Calculated properties

We ran r²SCAN on MnV2O7 (C2) (element: H) and found that its calculated band gap after filling with hydrogen is 1.31 eV. When La2Au2In (P4/mbm) (element: H) is calculated with r²SCAN, the calculated band gap after filling with hydrogen is 0.00 eV.